Relaxed structures from a DFT study of a Ga vacancy near the interface of Al2O3 on Ga-terminated GaAs(001)

They can include metastable forms and reference structures, such as a clean host or a free molecule. Learned potentials proposed many of the starting structures, and made any amorphous part.

A periodic cell (Al56As48Ga55H2O95, net moment 1 μB), relaxed in r2SCAN:
256
Lattice="11.3358 0 0 0 11.3358 0 -0.0466 0.1965 31.2178" pbc="T T T"
Ga 8.654 8.729 0.184
Ga 8.146 2.766 0.28
O 1.745 4.151 0.257
Ga 2.558 8.857 0.259
Ga 0.112 11.287 0.331
Ga 5.775 5.534 0.352
Ga 5.244 0.512 0.512
Ga 2.864 2.982 1.02
As 9.794 4.327 1.398
As 1.249 7.193 1.511
As 7.037 7.304 1.516
As 4.091 10.086 1.726
As 9.872 10.097 1.768
As 1.333 1.382 1.91
As 6.932 1.504 1.902
As 4.348 4.537 2.036
Ga 8.436 5.774 2.936
Ga 11.215 3.009 2.987
Ga 5.583 8.634 3.064
Ga 11.278 8.568 3.082
Ga 8.4 0.074 3.224
Ga 2.696 5.982 3.162
Ga 2.756 0.045 3.304
Ga 5.682 3.01 3.376
As 9.801 1.621 4.481
As 1.319 4.395 4.455
As 9.828 7.147 4.474
As 4.188 1.517 4.63
As 7.105 4.503 4.614
As 1.3 9.966 4.604
As 6.951 9.995 4.592
As 4.102 7.45 4.668
Ga 11.216 0.158 5.853
Ga 2.714 2.963 5.914
Ga 11.283 5.787 5.92
Ga 5.527 5.871 5.927
Ga 8.437 8.581 5.925
Ga 8.464 2.992 5.98
Ga 5.514 0.049 6.105
Ga 2.769 8.997 6.332
As 1.361 1.457 7.294
As 7.06 1.514 7.346
As 4.203 4.337 7.318
As 9.895 9.989 7.31
As 9.922 4.341 7.377
As 7.047 7.147 7.422
As 1.384 7.193 7.352
Ga 2.846 10.989 8.228
Ga 8.481 0.058 8.702
Ga 2.81 5.761 8.717
As 5.574 8.692 8.686
Ga 5.587 2.857 8.754
Ga 11.316 2.861 8.759
Ga 8.469 5.669 8.828
Ga 11.286 8.55 8.786
As 4.147 1.249 9.932
As 1.43 4.289 10.12
As 1.448 9.969 10.113
As 9.892 1.424 10.183
As 7.03 4.243 10.202
As 4.282 7.15 10.191
As 9.88 7.114 10.187
As 7.12 9.928 10.176
Ga 2.806 2.748 11.425
Ga 0.017 5.695 11.533
Ga 5.612 11.367 11.497
Ga 8.444 2.798 11.609
Ga 5.679 5.707 11.62
Ga 8.499 8.504 11.633
Ga 2.811 8.577 11.62
Ga 0.03 11.37 11.58
As 4.166 4.23 12.857
As 9.928 4.26 12.898
As 7.008 1.374 13.033
As 1.421 1.479 13.004
As 1.389 7.075 13.005
As 9.939 9.928 13.013
As 4.289 9.988 13.013
As 7.016 7.194 13.052
Ga 8.527 5.7 14.235
Ga 5.521 2.882 14.347
Ga 2.922 0.12 14.406
Ga -0.02 2.931 14.404
Ga 2.823 5.616 14.386
Ga 0.023 8.533 14.468
Ga 8.463 11.256 14.452
Ga 5.563 8.558 14.583
As 7.014 4.382 15.542
As 9.896 1.443 15.762
As 9.863 7.006 15.803
As 1.614 9.934 15.758
As 1.382 4.278 15.926
As 4.02 7.119 15.86
As 4.145 1.614 15.96
As 7.108 9.915 16.062
Ga 8.253 2.85 16.866
Ga 0.248 0.158 16.954
Ga 5.647 5.767 17.018
Ga 5.837 0.37 17.202
Ga 0.188 5.95 17.304
Ga 8.227 7.985 17.327
Ga 2.395 2.701 17.588
Ga 2.656 8.563 17.668
O 7.017 1.751 17.867
O 6.682 7.117 17.929
O 0.917 7.66 17.891
H 5.065 4.705 18.02
O 1.302 1.217 18.171
O 8.729 3.668 18.428
O 11.182 10.387 18.415
O 4.325 8.381 18.611
O 4.803 11.216 18.669
Al 11.117 8.681 18.804
O 11.271 5.066 18.909
O 9.439 7.984 18.85
O 2.835 3.871 18.984
O 2.332 9.971 19.207
Al 7.556 2.42 19.483
Al 5.827 7.599 19.515
Al 1.128 11.278 19.548
Al 10.04 3.861 19.666
Al 4.04 9.737 19.766
Al 5.219 0.78 20.088
O 6.403 3.768 20.066
Al 4.392 4.04 20.066
Al 1.392 4.741 20.12
O 4.917 6.044 20.194
O 6.929 0.748 20.304
O 9.139 2.302 20.307
O 0.349 3.158 20.345
O 1.883 6.593 20.277
O 7.344 6.899 20.39
O 6.082 9.297 20.408
Al 8.883 7.68 20.573
O -0.011 8.59 20.583
O 4.36 2.221 20.676
O 9.057 4.906 20.846
Al 7.244 5.186 20.801
O 10.901 11.277 20.763
O 1.864 0.875 21.001
Al 3.471 6.688 21.027
O 3.846 8.437 21.141
O 8.744 9.362 21.101
Al 7.336 10.493 21.192
O 4.294 11.006 21.167
O 3.085 4.645 21.262
Al 9.742 1.121 21.353
Al 0.58 7.067 21.41
Al 10.412 9.796 21.584
Al 0.905 2.201 21.672
O 0.315 5.285 21.652
Al 3.403 1.169 21.809
O 9.887 7.131 22.045
O 8.565 0.242 22.224
Al 5.016 9.274 22.24
Al 9.995 5.257 22.39
O 6.758 5.205 22.517
O 10.77 1.84 22.622
O 2.16 2.748 22.822
O 6.468 10.325 22.83
O 3.54 6.553 22.902
Al 2.973 4.483 23.026
O 1.047 7.68 23.02
O 6.034 7.873 23.029
O 6.668 2.112 23.262
O 9.018 3.853 23.308
Al 5.388 6.186 23.32
O 10.752 9.695 23.32
O 3.987 0.844 23.452
Al 7.227 3.797 23.51
O 4.626 4.376 23.611
O 3.715 9.405 23.593
Al 7.655 0.352 23.754
Al 10.642 7.62 23.832
Al 2.643 7.916 23.796
Al 9.841 2.458 24.003
O 10.628 5.824 24.029
Al 7.129 8.866 24.088
O 1.487 0.698 24.286
Al 5.329 1.62 24.278
Al 0.373 10.678 24.475
Al 3.074 10.897 24.46
Al 1.535 2.583 24.619
O 2.029 4.45 24.562
O 8.24 10.195 24.565
O 8.765 7.814 24.686
O 8.755 1.401 24.842
O 11.152 3.094 24.964
O 1.755 9.695 25.018
O 5.285 6.293 25.074
O 6.415 0.502 25.213
O 6.807 4.22 25.158
Al 4.994 4.459 25.401
Al 10.856 4.812 25.411
O 4.666 2.651 25.516
O 2.32 7.19 25.477
Al 9.471 9.392 25.512
O 11.011 8.178 25.576
O 6.098 8.969 25.623
O 10.601 10.787 25.83
O 3.976 11.402 25.943
Al 2.237 5.467 26.027
Al 1.327 8.473 26.238
O 9.376 5.143 26.341
Al 5.836 7.345 26.338
Al 7.786 1.162 26.425
O 2.018 2.319 26.384
Al 5.639 10.536 26.388
Al 8.946 7.108 26.512
Al 3.692 1.738 26.612
O 3.752 4.871 26.647
Al 7.587 4.581 26.722
O 0.615 5.243 26.744
O 7.321 6.515 26.819
O 7.912 2.795 27.045
O 8.859 8.923 27.103
O 4.601 7.251 27.588
Al 10.533 11.107 27.56
O 6.68 11.503 27.618
O 9.073 0.708 27.811
Al 0.853 2.321 27.786
O 6.037 4.541 27.812
O 2.074 9.036 27.763
O 4.811 9.857 27.867
O 0.693 0.574 28.032
O 10.661 3.181 28.003
O 9.926 6.931 28.009
Al 10.381 5.189 28.116
O 4.332 1.691 28.231
Al 4.494 5.554 28.263
Al 9.001 2.665 28.439
Al 3.728 8.547 28.403
O 10.993 9.716 28.519
O 8.609 4.527 28.761
Al 9.639 8.566 28.777
Al 4.798 11.326 28.801
Al 1.408 10.371 28.936
O 1.848 2.869 29.134
O 2.998 5.429 29.089
Al 7.672 11.474 29.232
Al 6.931 4.873 29.308
O 3.003 11.322 29.33
Al 3.125 1.755 29.561
O 0.078 5.368 29.599
O 5.656 6.045 29.749
O 8.407 9.862 29.725
Al 1.699 4.613 29.796
O 8.265 1.867 29.89
O 3.487 8.511 30.082
O 5.988 11.478 30.102
H 10.749 0.979 30.408
O 9.769 7.75 30.487
O 1.148 10.165 30.721
O 6.883 4.248 30.948
O 3.935 2.036 31.079
Ga 10.847 6.287 31.161

A periodic cell (Al56As48Ga55H2O95, net moment 1 μB), relaxed in r2SCAN:
256
Lattice="11.3358 0 0 0 11.3358 0 -0.0466 0.1965 31.2178" pbc="T T T"
Ga 8.671 8.657 0.182
Ga 8.172 2.672 0.302
O 1.757 4.059 0.264
Ga 2.585 8.785 0.257
Ga 0.135 11.211 0.344
Ga 5.821 5.451 0.359
Ga 5.281 0.435 0.516
Ga 2.88 2.873 1.002
As 9.83 4.239 1.386
As 1.272 7.111 1.492
As 7.079 7.225 1.515
As 4.131 10.009 1.734
As 9.902 10.006 1.774
As 1.36 1.289 1.925
As 6.992 1.359 1.942
As 4.399 4.386 1.988
Ga 8.495 5.691 2.925
Ga 11.229 2.909 2.993
Ga 2.724 5.802 3.045
Ga 11.308 8.488 3.083
Ga 5.636 8.568 3.064
Ga 8.445 11.226 3.317
Ga 2.805 11.307 3.313
Ga 5.726 2.909 3.371
As 1.381 4.277 4.427
As 9.852 1.503 4.513
As 9.872 7.061 4.46
As 4.186 7.182 4.494
As 7.155 4.415 4.579
As 1.343 9.896 4.611
As 4.242 1.427 4.657
As 7.065 9.719 4.732
Ga 11.325 5.682 5.846
Ga 11.247 0.054 5.932
Ga 2.774 2.912 5.945
Ga 8.504 2.932 5.954
Ga 5.7 5.864 5.968
Ga 2.796 8.525 5.99
Ga 5.699 11.331 6.013
Ga 8.436 8.075 6.268
As 1.322 1.501 7.345
As 4.207 4.391 7.294
As 9.888 4.378 7.327
As 9.817 9.942 7.308
As 7.041 1.542 7.361
As 1.317 7.158 7.351
As 4.166 10.01 7.446
Ga 8.437 6.168 8.267
Ga 8.452 0.076 8.703
Ga 5.622 3.022 8.746
Ga 2.78 5.782 8.712
As 5.658 8.492 8.706
Ga 2.745 0.157 8.83
Ga 11.246 2.945 8.765
Ga 11.285 8.664 8.78
As 7.084 4.585 9.964
As 1.351 4.384 10.131
As 9.793 7.236 10.09
As 9.808 1.518 10.175
As 4.194 1.598 10.165
As 4.115 7.28 10.216
As 1.335 10.079 10.238
As 6.958 10.065 10.16
Ga 8.371 3.028 11.48
Ga 5.646 5.842 11.523
Ga 11.244 5.82 11.483
Ga 5.578 0.174 11.589
Ga 11.244 0.167 11.645
Ga 2.733 2.98 11.559
Ga 8.407 8.627 11.559
Ga 2.725 8.694 11.704
As 4.15 4.429 12.894
As 9.872 4.37 12.878
As 1.359 1.593 13.034
As 6.989 1.571 13.013
As 1.282 7.176 13.01
As 6.966 7.297 13.015
As 9.828 10.027 13.01
As 4.24 10.102 13.047
Ga 8.47 5.808 14.214
Ga 2.853 0.22 14.431
Ga 5.471 3.011 14.355
Ga 11.25 3.038 14.412
Ga 2.759 5.761 14.402
Ga 8.402 11.397 14.443
Ga 11.267 8.638 14.469
Ga 5.537 8.658 14.577
As 6.979 4.487 15.551
As 9.851 1.539 15.775
As 9.818 7.081 15.803
As 1.553 10.007 15.754
As 1.35 4.36 15.925
As 3.986 7.239 15.867
As 4.11 1.701 15.961
As 7.075 10.011 16.051
Ga 8.198 2.934 16.871
Ga 0.199 0.227 16.956
Ga 5.606 5.863 17.015
Ga 5.791 0.434 17.203
Ga 0.152 6.009 17.307
Ga 8.197 8.06 17.327
Ga 2.369 2.754 17.582
Ga 2.634 8.609 17.668
O 6.975 1.812 17.867
O 6.654 7.198 17.93
O 0.891 7.71 17.89
H 5.018 4.803 18.011
O 1.275 1.267 18.166
O 8.691 3.722 18.441
O 11.153 10.438 18.411
O 4.3 8.411 18.634
O 4.775 11.255 18.672
O 9.415 8.034 18.848
Al 11.093 8.731 18.802
O 11.245 5.104 18.906
O 2.82 3.907 18.986
O 2.305 10.003 19.2
Al 7.534 2.449 19.484
Al 5.811 7.634 19.529
Al 1.107 11.318 19.539
Al 10.021 3.89 19.661
Al 4.005 9.765 19.781
Al 5.199 0.804 20.097
O 6.377 3.794 20.068
Al 4.377 4.059 20.078
Al 1.376 4.769 20.112
O 4.911 6.074 20.211
O 6.913 0.769 20.303
O 9.128 2.314 20.285
O 0.335 3.184 20.33
O 1.874 6.614 20.273
O 7.338 6.917 20.384
O 6.067 9.318 20.428
Al 8.876 7.701 20.572
O -0.03 8.611 20.58
O 4.344 2.247 20.688
Al 7.23 5.208 20.801
O 10.891 11.294 20.764
O 9.041 4.916 20.854
O 1.851 0.903 20.985
Al 3.458 6.709 21.034
O 8.731 9.378 21.113
O 3.823 8.461 21.156
Al 7.325 10.515 21.196
O 4.272 11.03 21.172
Al 9.731 1.141 21.343
O 3.072 4.664 21.266
Al 0.566 7.085 21.404
O 0.306 5.3 21.645
Al 10.4 9.817 21.589
Al 0.894 2.227 21.655
Al 3.379 1.199 21.822
O 9.884 7.14 22.044
O 8.563 0.257 22.22
Al 5.018 9.282 22.243
Al 9.989 5.263 22.389
O 6.758 5.211 22.521
O 10.765 1.862 22.607
O 2.166 2.74 22.811
O 6.467 10.336 22.837
O 3.542 6.559 22.907
Al 2.976 4.485 23.026
O 1.048 7.685 23.016
O 6.036 7.876 23.024
O 6.671 2.108 23.262
O 9.017 3.853 23.309
Al 5.386 6.19 23.319
O 10.752 9.697 23.321
O 3.983 0.849 23.458
Al 7.226 3.795 23.506
O 4.628 4.372 23.609
O 3.724 9.405 23.602
Al 7.66 0.345 23.756
Al 10.645 7.616 23.828
Al 2.644 7.92 23.797
Al 9.841 2.457 24
O 10.634 5.819 24.026
Al 7.138 8.854 24.086
O 1.488 0.686 24.28
Al 5.336 1.61 24.278
Al 0.377 10.665 24.479
Al 3.078 10.891 24.46
Al 1.542 2.568 24.616
O 2.035 4.436 24.561
O 8.248 10.183 24.565
O 8.771 7.801 24.683
O 8.766 1.388 24.84
O 11.161 3.082 24.956
O 1.76 9.682 25.02
O 5.296 6.282 25.074
O 6.423 0.492 25.215
O 6.812 4.202 25.159
Al 5.001 4.448 25.399
Al 10.871 4.8 25.403
O 4.674 2.641 25.517
O 2.327 7.176 25.473
Al 9.475 9.374 25.515
O 11.018 8.163 25.572
O 6.113 8.946 25.622
O 10.607 10.766 25.835
O 3.987 11.386 25.941
Al 2.25 5.453 26.025
Al 1.333 8.453 26.238
O 9.391 5.112 26.338
Al 5.855 7.323 26.344
Al 7.8 1.136 26.426
O 2.03 2.294 26.381
Al 5.649 10.514 26.378
Al 8.962 7.08 26.51
Al 3.707 1.72 26.613
Al 7.601 4.552 26.719
O 3.764 4.858 26.651
O 0.629 5.224 26.741
O 7.337 6.486 26.814
O 7.93 2.765 27.05
O 8.872 8.891 27.106
O 4.63 7.213 27.603
Al 10.549 11.071 27.566
O 6.692 11.469 27.617
O 9.085 0.668 27.809
Al 0.872 2.279 27.786
O 6.061 4.501 27.815
O 2.091 8.995 27.763
O 4.827 9.822 27.851
O 0.712 0.534 28.034
O 10.683 3.14 27.998
O 9.948 6.895 28.002
Al 10.406 5.152 28.111
O 4.354 1.654 28.229
Al 4.526 5.516 28.279
Al 9.022 2.628 28.444
Al 3.75 8.515 28.399
O 11.013 9.677 28.519
O 8.641 4.486 28.77
Al 9.659 8.525 28.778
Al 4.83 11.289 28.789
Al 1.429 10.327 28.937
O 1.871 2.816 29.133
O 3.045 5.361 29.125
Al 7.698 11.425 29.23
Al 6.96 4.802 29.318
O 3.026 11.269 29.312
Al 3.146 1.696 29.553
O 0.113 5.32 29.59
O 8.432 9.811 29.728
Al 1.728 4.554 29.808
O 5.702 5.985 29.763
O 8.292 1.81 29.891
O 3.521 8.463 30.078
O 6.015 11.421 30.097
H 10.772 0.912 30.427
O 9.792 7.693 30.479
O 1.18 10.104 30.722
O 6.907 4.149 30.95
O 3.961 1.94 31.073
Ga 10.865 6.228 31.15

A periodic cell (Al56As48Ga55H2O95, net moment 1 μB), relaxed in r2SCAN:
256
Lattice="11.3358 0 0 0 11.3358 0 -0.0466 0.1965 31.2178" pbc="T T T"
Ga 8.671 8.694 0.176
Ga 2.576 8.821 0.247
Ga 8.165 2.735 0.276
O 1.733 4.077 0.263
Ga 5.798 5.493 0.343
Ga 0.137 11.251 0.333
Ga 5.268 0.469 0.505
Ga 2.865 2.899 1.001
As 9.819 4.286 1.402
As 1.266 7.146 1.491
As 7.066 7.261 1.503
As 4.109 10.049 1.721
As 9.903 10.053 1.762
As 1.346 1.324 1.941
As 6.966 1.457 1.898
As 4.374 4.428 1.984
Ga 8.463 5.738 2.94
Ga 11.225 2.96 3.014
Ga 5.615 8.6 3.033
Ga 2.702 5.841 3.063
Ga 11.307 8.528 3.08
Ga 8.45 0.036 3.221
Ga 2.799 11.337 3.325
Ga 5.703 2.954 3.376
As 9.851 1.557 4.526
As 1.332 4.343 4.468
As 9.853 7.118 4.468
As 4.166 7.223 4.489
As 7.14 4.438 4.603
As 1.344 9.917 4.619
As 7.007 9.95 4.557
As 4.211 1.478 4.665
Ga 11.259 0.086 5.942
Ga 11.276 5.749 5.931
Ga 2.749 2.948 5.97
Ga 8.47 2.94 6.004
Ga 5.6 5.831 5.959
Ga 8.432 8.519 5.964
Ga 2.822 8.575 6.047
Ga 5.629 11.354 6.068
As 4.18 4.379 7.345
As 9.841 10.007 7.338
As 1.348 1.49 7.363
As 7.057 1.506 7.389
As 9.88 4.352 7.387
As 1.358 7.139 7.373
As 6.963 7.235 7.433
As 4.258 9.912 7.501
Ga 2.792 0.055 8.812
Ga 5.596 2.936 8.757
Ga 11.268 2.906 8.816
Ga 2.829 5.812 8.847
Ga 8.407 5.776 8.796
Ga 11.277 8.601 8.761
Ga 8.412 11.361 8.843
As 6.883 9.854 9.943
As 4.308 7.358 9.992
As 1.37 4.338 10.146
As 4.209 1.498 10.182
As 9.85 1.478 10.202
As 7.001 4.344 10.206
As 9.835 7.2 10.175
As 1.355 9.995 10.225
Ga 11.296 5.772 11.543
Ga 5.553 5.873 11.526
Ga 8.358 8.673 11.521
Ga 5.699 11.343 11.503
Ga 2.757 2.919 11.568
Ga 8.397 2.867 11.624
Ga 2.836 8.531 11.596
Ga 11.279 0.093 11.654
As 9.889 4.322 12.905
As 4.152 4.378 12.91
As 1.378 1.535 13.036
As 1.34 7.136 13.016
As 6.974 7.27 12.992
As 4.26 10.03 12.987
As 9.847 9.973 13.015
As 6.982 1.438 13.057
Ga 8.475 5.777 14.214
Ga 2.896 0.154 14.407
Ga 5.488 2.952 14.356
Ga 11.272 2.987 14.429
Ga 2.772 5.706 14.427
Ga 11.301 8.593 14.46
Ga 8.425 11.317 14.477
Ga 5.541 8.614 14.559
As 6.987 4.446 15.544
As 9.866 1.493 15.782
As 9.829 7.052 15.798
As 1.579 9.97 15.75
As 1.355 4.32 15.94
As 4.004 7.194 15.872
As 4.118 1.655 15.957
As 7.076 9.957 16.068
Ga 8.216 2.902 16.872
Ga 0.224 0.196 16.958
Ga 5.619 5.818 17.026
Ga 5.808 0.405 17.206
Ga 0.156 5.983 17.309
Ga 8.204 8.026 17.33
Ga 2.378 2.726 17.59
Ga 2.647 8.579 17.665
O 6.987 1.79 17.871
O 6.667 7.154 17.94
O 0.9 7.683 17.891
H 5.034 4.755 18.025
O 1.287 1.242 18.175
O 8.7 3.703 18.439
O 11.166 10.413 18.414
O 4.313 8.396 18.634
O 4.783 11.237 18.676
Al 11.103 8.706 18.801
O 11.249 5.091 18.914
O 9.426 8.009 18.852
O 2.824 3.888 18.989
O 2.314 9.985 19.206
Al 7.54 2.438 19.486
Al 5.819 7.619 19.527
Al 1.116 11.296 19.545
Al 10.025 3.88 19.665
Al 4.015 9.752 19.777
Al 5.207 0.792 20.096
O 6.386 3.783 20.073
Al 4.383 4.05 20.072
Al 1.381 4.756 20.114
O 4.918 6.061 20.211
O 6.919 0.759 20.306
O 9.13 2.311 20.296
O 0.338 3.173 20.338
O 1.879 6.604 20.274
O 7.34 6.913 20.394
O 6.072 9.309 20.428
Al 8.88 7.692 20.573
O -0.021 8.602 20.581
O 4.35 2.235 20.686
Al 7.232 5.201 20.802
O 10.895 11.287 20.764
O 9.045 4.914 20.854
O 1.856 0.888 20.995
Al 3.464 6.7 21.031
O 8.736 9.371 21.109
O 3.828 8.451 21.156
Al 7.33 10.505 21.195
O 4.281 11.018 21.175
Al 9.736 1.133 21.346
O 3.079 4.657 21.265
Al 0.574 7.078 21.404
O 0.311 5.295 21.65
Al 10.405 9.807 21.586
Al 0.898 2.215 21.661
Al 3.389 1.186 21.817
O 9.887 7.138 22.046
O 8.565 0.251 22.222
Al 5.017 9.28 22.24
Al 9.993 5.262 22.389
O 6.757 5.21 22.521
O 10.768 1.851 22.614
O 2.163 2.744 22.814
O 6.468 10.333 22.837
O 3.542 6.554 22.906
Al 2.975 4.485 23.024
O 1.05 7.685 23.016
O 6.034 7.875 23.028
O 6.672 2.111 23.26
O 9.02 3.855 23.311
Al 5.387 6.189 23.319
O 10.751 9.696 23.321
O 3.984 0.85 23.458
Al 7.229 3.797 23.505
O 4.626 4.373 23.612
O 3.722 9.407 23.601
Al 7.657 0.349 23.753
Al 10.647 7.62 23.826
Al 2.647 7.919 23.792
Al 9.842 2.458 24
O 10.633 5.824 24.026
Al 7.134 8.861 24.084
O 1.487 0.693 24.281
Al 5.334 1.62 24.275
Al 0.375 10.673 24.474
Al 3.076 10.895 24.46
Al 1.539 2.575 24.613
O 2.03 4.443 24.559
O 8.243 10.191 24.566
O 8.768 7.809 24.683
O 8.761 1.396 24.84
O 11.157 3.086 24.96
O 1.757 9.692 25.019
O 5.292 6.286 25.075
O 6.419 0.499 25.213
O 6.811 4.211 25.156
Al 4.998 4.455 25.401
Al 10.866 4.806 25.402
O 4.674 2.647 25.518
O 2.324 7.184 25.47
Al 9.474 9.383 25.509
O 11.015 8.17 25.572
O 6.108 8.956 25.621
O 10.604 10.778 25.829
O 3.982 11.393 25.943
Al 2.244 5.461 26.019
Al 1.331 8.463 26.233
O 9.387 5.128 26.335
Al 5.847 7.333 26.34
Al 7.791 1.151 26.421
O 2.027 2.306 26.378
Al 5.645 10.524 26.376
Al 8.958 7.095 26.505
Al 3.702 1.729 26.608
Al 7.598 4.567 26.713
O 3.754 4.865 26.65
O 0.624 5.234 26.741
O 7.333 6.503 26.817
O 7.923 2.782 27.046
O 8.87 8.909 27.102
O 4.612 7.229 27.592
Al 10.54 11.087 27.559
O 6.681 11.49 27.617
O 9.076 0.685 27.808
Al 0.864 2.298 27.778
O 6.052 4.524 27.808
O 2.086 9.013 27.758
O 4.827 9.835 27.854
O 0.702 0.553 28.026
O 10.675 3.16 27.995
O 9.943 6.914 28
Al 10.402 5.171 28.106
O 4.35 1.677 28.225
Al 4.511 5.533 28.269
Al 9.015 2.651 28.436
Al 3.743 8.533 28.396
O 11.007 9.697 28.515
O 8.633 4.511 28.76
Al 9.655 8.544 28.771
Al 4.831 11.311 28.781
Al 1.423 10.349 28.925
O 1.86 2.834 29.129
O 3.04 5.372 29.131
Al 7.693 11.451 29.225
Al 6.955 4.855 29.301
O 3.023 11.289 29.301
Al 3.137 1.717 29.544
O 0.103 5.343 29.591
O 5.687 6.03 29.746
O 8.427 9.838 29.723
Al 1.716 4.569 29.805
O 8.288 1.843 29.887
O 3.509 8.477 30.076
O 6.01 11.449 30.094
H 10.784 0.963 30.421
O 9.788 7.721 30.478
O 1.173 10.138 30.713
O 6.906 4.215 30.936
O 3.941 1.969 31.068
Ga 10.862 6.257 31.149
